First-principles data

Calculations on B4N2PAs (Pmm2) with HSE06 yield a computed VBM–CBM gap of 0.83 eV.
With PBEsol, we obtain for MgAgBO3 (P-1) a volume of 10.9 Å³/atom.
Calculations on YBiO2I2 (P4mm) (+3% biaxial strain in the (001) plane, other dimensions held) with evGW@r2SCAN yield a computed VBM–CBM gap of 3.30 eV.
With r2SCAN, we obtain for Pt4ScHfMg2Sr2 (C222) a cell parameter a of 6.160 Å, a lattice parameter b of 11.83 Å, a lattice parameter c of 6.161 Å, a density of 9.082 g/cc and a mean NN distance of 2.813 Å.
With PBEsol, we obtain for In4As2NP (Cm) a lowest Γ-point phonon frequency excluding acoustic modes (imaginary reported as negative) of 31.65 cm-1.
With r2SCAN, we obtain for BaPbLu4O8 (Amm2) (-3% biaxial strain in the (001) plane) a maximum distance from Pb to its first-shell neighbors of 2.410 Å and an ε_⊥ (normal to the (001) plane) of 2.537 %.
Calculations on Sr3Al2S6 (I4/mmm) with PBEsol yield a formation enthalpy of -1.64 eV/atom.
With rMS-RPBEl, we obtain for AuTa (Pm-3m) (superlattice period 1 + 1) a computed VBM–CBM gap of 0.00 eV.